First-principles data

r²SCAN+rVV10 run on ZnSn(BO3)2 [R-3] finished: volume = 9.6 A^3/atom